DFT results

Calculations on S substituting for O adjacent to Nb substituting for Hf in monoclinic HfO2 (charge 0, spin 1/2, on the O site with 3 Hf at a mean 2.08 Å, about C1 symmetry, nucleus: S with 1 Nb at 2.31 Å and 2 Hf at 2.38 to 2.53 Å, part of the defect, 2.31 Å from the atom with the most spin) with PBEsol on HSE06 geometries (remark: the isotropic part lacks core polarization) yield a ³³S hfcc a_iso of -5.05 MHz and a uniaxial hyperfine constant (A∥ − a)/2 of sulfur-33 of 1.96 MHz.
Calculations on a freestanding 0.55-nm-diameter nanowire oriented along the [110] direction of NW2 [I41/amd] (12 atoms per repeat, as W8N4, 300 K, current along the wire) with RPBE on rescaled r2SCAN geometries (remark: not checked against measurements; partly reconstructed from the ideal cut; functionals differ widely on its moments; its moments gain little, and may vanish with more k-points) yield a ballistic conductance at -0.2 eV relative to the Fermi level of 0.821 G₀, a ballistic conductance at -0.1 eV relative to the Fermi level of 0.761 G₀, a ballistic conductance at +0.1 eV relative to the Fermi level of 1.00 G₀ and a ballistic conductance at +0.2 eV relative to the Fermi level of 0.666 G₀.
Calculations on an O atom (bonded to 3 Ga; 2.07 Å from the defect) at an O vacancy (charge 0; the missing O was bonded to 3 Ga; nearest metals Ga at 2.1 Å, Ga at 2.1 Å, Ga at 2.3 Å, Ga at 3.0 Å and Ga at 3.2 Å) in non-crystalline Ga2O3 with r2SCAN meta-GGA (remark: not checked against measurements; a learned potential made the glass; with the core hole its sign may differ) yield an initial-state O 1s binding energy relative to the average for oxygen in the defect-free film of -0.21 eV and an initial-state O 1s core-level shift (CLS) from the same atom's binding energy in the pristine structure of -0.36 eV.
Calculations on Ir substituting for Zr in monoclinic O2Zr [P21/c] (charge +1, spin 1, about C1 symmetry, nucleus: Ir with 6 O at 1.85 to 2.05 Å, part of the defect and with the most spin) with DD-PBE0 on HSE06 geometries (remark: transition-metal guests' couplings missed their lab check; the ground state is unsure; the orbital term is left out, and may be large; the isotropic part lacks core polarization) yield an anisotropic ¹⁹³Ir hyperfine constant b (A∥ = a + 2b) of 11.7 MHz.